Computed values

Q: What does optB88-vdW//rev-vdW-DF2 give for SiHN(CH₃)₂(a) → N(CH₃)₂(a) + SiH(a) on the molybdenum (110) surface (remark: not checked against measurements)?
A: The energy of reaction with all species adsorbed separately is -0.38 eV.

Q: What does HSE06 on r2SCAN geometries give for an O atom (bonded to 4 In; 3.25 Å from the defect) at an O vacancy holding one H (charge +1; as H on metal; the missing O was bonded to 2 In, 1 Ga and 1 Zn; nearest metals Ga at 1.9 Å, Zn at 2.5 Å, In at 2.7 Å, In at 3.1 Å and In at 3.6 Å) in amorphous phase of In-Ga-Zn-O with 3:2:1 cation stoichiometry (remark: such values missed their lab check; a learned potential made the glass)?
A: The ¹⁷O quadrupolar coupling constant C_Q is 2.47 MHz.

Task: estimate the DD-r2SCAN result for Ru on the Hf site (Ru_Hf) in monoclinic hafnium oxide (P2₁/c, #14) (total magnetic moment 1 μB for q = -3 and 0 μB for q = -4, metastable configuration at q = -3) (remark: one charge is never the lowest (negative U); a lower electronic state was found; such values missed their lab check).
Answer: relaxation energy in charge state -3, from the equilibrium geometry of charge state -4 1.79 eV and relaxation energy in charge state -4, from the equilibrium geometry of charge state -3 1.88 eV

Q: What does r2SCAN+rVV10 give for GaN(0001) with OH on three of every four top Ga atoms and H₂O on the fourth, with adsorbed NH₃ (adsorbed as the whole molecule, 0.95 per square nanometre) (remark: the slab has an unscreened polarization field; the surface is metastable, as it has a lower form; at best metastable, as a reacted form is lower in r2SCAN+rVV10)?
A: The surface preparation energy (distortion to the adsorption geometry) is 0.21 eV, the deformation energy of the adsorbate is 0.01 eV, the interaction energy between the deformed adsorbate and the deformed surface is -0.82 eV, the nonlocal dispersion contribution to the adsorption energy is -0.12 eV, the zero-point energy change upon adsorption (ΔZPE) is 0.10 eV and the maximum adsorbate vibrational wavenumber (harmonic approximation) is 3593 cm-1.

Q: What does ωB97M-V//ωB97X-D3(BJ) give for gaseous HfBr2 (name: hafnium dibromide) (remark: spin-contaminated)?
A: The singlet-to-triplet electronic energy change is 0.54 eV.

Task: estimate the PBEsol on HSE06 geometries result for Sn on Ga's site next to a vacancy of Ga in InGaZnO4 (P2/m) (Ga and Zn ordered in rows, charge -1, spin 1/2, about C1 symmetry, nucleus: O with 2 Ga at 1.88 to 2.21 Å and 2 Zn at 1.98 to 1.99 Å, 2.55 Å from the atom with the most spin) (remark: this charge is never the stable one; the sign means little, as η is near 1).
Answer: ¹⁷O quadrupolar coupling constant C_Q -2.90 MHz

Q: What does r2SCAN+rVV10 give for bis(ethylcyclopentadienyl)ruthenium adsorbed on a full inhibitor layer of butylphosphonic acid (bound by BuPO3H2 + OH* → PC4H10O3* + H2O; 3.4 per nm²) on amorphous SiO2 with 4.1 OH per nm² (1.45 nm² cell) (remark: one patch of a glass that a learned potential made; the slab has a lower form)?
A: The shortest distance from the molecule's H to an inhibitor's O is 2.53 Å, the precursor Ru height above the top non-hydrogen atom of the undisturbed layer is -0.5 Å and the q_Bader of the adsorbed molecule is 0.02 e.

Q: What does r2SCAN+rVV10 give for the reaction Cl* + H* → HCl(g) (recombinative desorption) at two neighbouring atoms of a step's edge (Ge-Cl and Ge-H) on stepped Si(001)-(2×1) with nonrebonded SB steps, H-terminated except at the reaction site (A = 4.73 nm² per surface cell) (remark: not checked against measurements; a state with two lone dangling bonds may have a lower, spin-polarized form)?
A: The ΔE_rxn (adsorbed products, before desorption) is 2.16 eV.

Task: estimate the transition-state theory on rev-vdW-DF2//r2SCAN+rVV10 result for the reaction O-H* + Ru(chd)(CO)3 → O-Ru(CO)3(chd·H)* (Ru(chd)(CO)3 = tricarbonyl(1,3-cyclohexadiene)ruthenium) on native copper oxide modeled as Cu₂O(100) with 5.6 bridging OH nm⁻² (1.43 nm² surface unit cell, gas-phase pressure of 10 Pa) (remark: this method missed its lab check on sticking probabilities; a lower path may exist; with estimated vibrations).
Answer: lg(k/s⁻¹) for the reaction starting from the adsorbed state, 250 °C -1.5

Task: estimate the harmonic transition-state theory on rev-vdW-DF2 result for the reaction NbCl₅* + SiH₃* → NbCl₄* + SiH₃Cl* on the Si-terminated NbSi₂(101̄2) surface (remark: this method missed its lab check on barriers; only an estimate, as no saddle converged; further bonds break past the saddle).
Answer: lg(k_f/s⁻¹) at 200 °C, site-normalised, unit coverages -2.7, lg(k_f/s⁻¹) at 300 °C, site-normalised, unit coverages 0.2, lg(k_f/s⁻¹) at 400 °C, site-normalised, unit coverages 2.2 and log10(k_rev/s⁻¹) at 300 °C, per site at unit coverages -1.1

Task: estimate the rev-vdW-DF2 result for the SiH₂Cl adsorbate on a Sc/Si-terminated ScSi(010) slab (bulk axes c < a < b) (remark: this method missed its lab check; some starts fell apart, so it may be short-lived).
Answer: formation energy (gas-phase references: SiH₄, HCl, H₂) -2.14 eV

Q: What does rev-vdW-DF2 give for the reaction Rh(hfac)* + O* → Rh(CF3C(O)CC(CF3)O)* + OH* on Rh(211) (hfac: hexafluoroacetylacetonate)?
A: The C-H bond length in the transition state (breaking bond) is 1.48 Å, the H–O distance in the transition state, forming bond is 1.17 Å, the magnitude of the imaginary frequency at the transition state in the rigid-slab approximation is 1136 cm-1, the net Bader charge of the adsorbate at the transition state is -1.11 e and the ZPE correction to the forward barrier is -0.16 eV.

Q: What does DFT (r2SCAN) give for beryllium and hafnium co-doped zinc blende AlN, 16.7 at.% Be and 16.7 at.% Hf on the cation sublattice (stress-free, Al₃₂Be₈Hf₈N₄₈ SQS supercell, one configuration) (remark: not checked against measurements)?
A: The cell length a is 4.413 Å.

Task: estimate the hybrid DFT (HSE06) result for Ca on the Sr site (Ca_Sr) in Aurivillius-phase strontium bismuth tantalate (Cmc2₁, #36) (using elemental reference phases for the atomic chemical potentials) (remark: not checked against measurements).
Answer: formation energy with the Fermi level at midgap 0.09 eV, energetically most favorable charge state, Fermi level halfway between VBM and CBM 0.00 e and charge-state 0 formation energy (E_F at the VB maximum) 0.09 eV

Task: estimate the HSE06 + Boltzmann transport with a constant mean free path result for hafnium antimonide (HfSb) (Cmcm, #63) (r2SCAN-relaxed structure, a < b < c) (remark: the same calculation in r2SCAN missed its lab check; the mean Hall coefficient's sign depends on the scattering that is assumed).
Answer: ordinary R_H at 295 K (H ∥ a, low-field limit, negative if electron-like) 1.04 ×10⁻¹⁰ m³/C, ordinary Hall coefficient for B ∥ b and ω_cτ ≪ 1 at 295 K (R_H < 0 for electrons) 7.42 ×10⁻¹⁰ m³/C, ordinary Hall resistivity per unit field ρ_H/B at 295 K for weak B along c (negative for electron-like conduction) 3.06 ×10⁻¹⁰ m³/C and ordinary R_H at 295 K (low-field limit, directional average, negative if electron-like) 3.84 ×10⁻¹⁰ m³/C

Task: estimate the transition-state theory on rev-vdW-DF2//r2SCAN+rVV10 result for the reaction Hf(OtBu)4 → Hf(OtBu)3* + OtBu* (Hf(OtBu)4 = tetrakis(tert-butoxo)hafnium) at a full inhibitor layer of aniline (bound by aniline → C6H6N* + ½ H2; 1.9 per nm²), less one molecule per cell, on bare Ru(0001) (1.57 nm² cell, gas at 10 Pa) (remark: not checked against measurements; the product can fall back, so it assumes a further step that takes 1 s; with estimated vibrations).
Answer: log10 of the net turnover frequency in s⁻¹ at 150 °C, neglecting competing reactions -3.3, log10 of the net turnover frequency in s⁻¹ at 250 °C, neglecting competing reactions -6.1 and log10 of the net turnover frequency in s⁻¹ at 350 °C, neglecting competing reactions -7.9

Task: estimate the r2SCAN + transition-state theory with r2SCAN vibrations result for the Os-Al compound OsAl (Pm3̄m, #221) (Al excess of 0.2 at.%) (remark: this method missed its lab check on diffusion in compounds; uses lower magnetic states in which it wasn't relaxed; a lower path may exist).
Answer: local Arrhenius slope −k_B ∂ln D/∂(1/T) at 300 °C for net-transport, non-tracer D of whole formula units 3.84 eV, lg(D/(cm²/s)) for net, non-tracer transport of entire formula units, T = 100 °C -56.0, lg(D/(cm²/s)) for net, non-tracer transport of entire formula units, T = 300 °C -37.9, lg(D/(cm²/s)) for net, non-tracer transport of entire formula units, T = 400 °C -32.8, frequency factor D_0 for net diffusion of complete formula units, not tracer diffusion 9e-05 cm²/s and activation volume for net-transport (non-tracer) diffusion of whole formula units 1.01 atomic volumes

Q: What does ωB97M-V/SMD//B3LYP-D4 with no outer waters give for the aqueous equilibrium [TiO(H2O)5]²⁺ + NH3 ⇌ [TiO(NH3)(H2O)4]²⁺ + H2O (remark: not checked against measurements, and ωB97M-V/SMD's mean absolute error on binding constants is 8.1 log units)?
A: The log K at 25 °C is 5.3 and the Δ_rG⦵(25 °C) is -30.4 kJ/mol.

Q: What does DFT (r2SCAN) give for a substitutional Se atom (Se_Si) in diamond cubic silicon (Fd3̄m, #227) (M_tot = 1 μ_B at q = +1, M_tot = 0 μ_B at q = 0) (remark: such energies were too low in their lab check)?
A: The vertical emission energy for radiative capture of an electron by the defect in charge state +1 is 0.18 eV, the vertical photoionisation energy for electron release from charge state 0 is 0.21 eV, the vertical transition energy for radiative hole capture, initial charge state 0 is 0.56 eV and the vertical photoionisation energy for hole release from charge state +1 is 0.59 eV.

Task: estimate the DFT (PBEsol) result for a rutile TiO₂/SnO₂ (101) superlattice (1 and 1 cation planes in turn, stress-free, space group Pc, the ideal rutile cell's axes, single domain at 0 K and fixed strain) (remark: the same calculation in r2SCAN+rVV10 missed its lab check; the cell is polar, so this may be a frozen ferroelectric's response; undoped rutile TiO2 comes out much too soft).
Answer: Tr(ε_static)/3 36.2, out-of-plane static dielectric constant 24.2, static relative permittivity along the a axis 35.0, static dielectric constant along b 46.6 and static permittivity ε_c 27.1

Task: estimate the rev-vdW-DF2 result for the SiF adlayer on the Si/Ti-terminated C54-TiSi₂(131) surface (a < b < c) (in-plane cell area 1.11 nm²).
Answer: work function Φ at 3.6 nm⁻² 5.67 eV, average net Bader charge on each adsorbate at 3.6 nm^-2 -0.26 e, work function Φ at 5.4 nm⁻² 6.06 eV, average net Bader charge on each adsorbate at 5.4 nm^-2 -0.22 e, work function Φ at 7.2 nm⁻² 6.35 eV and average net Bader charge on each adsorbate at 7.2 nm^-2 -0.17 e

Q: What does HSE06 on r2SCAN+rVV10 geometries give for B3-type AlN with Sc at 12.5% cation-site occupancy (stress-free, Al₄₂Sc₆N₄₈ SQS supercell, one configuration) (remark: not checked against measurements)?
A: The relative energy with respect to the wurtzite phase is 71.5 meV per formula unit.

Task: estimate the a collision-limit estimate on r2SCAN-D4//PBE0-D3(BJ) result for the gas-phase reaction [Pb(NH2)2]2 → 2 Pb(NH2)2 (remark: not checked against measurements).
Answer: upper limit of log10 k∞ (k∞ in s⁻¹) at 200 °C 2.9, upper limit of log10 k∞ (k∞ in s⁻¹) at 300 °C 5.8 and upper limit of log10 k∞ (k∞ in s⁻¹) at 400 °C 7.9

Q: What does rev-vdW-DF2 give for chain-C6 adsorbed on Si-terminated tetragonal MoSi2(112) (chain-C6: a chain of bare carbon atoms)?
A: The total net Bader charge summed over the adsorbate atoms is -5.86 e, the work function change upon adsorption at one adsorbate per 1.24 nm² is -0.01 eV and the wavenumber of the stiffest harmonic adsorbate mode is 1298 cm-1.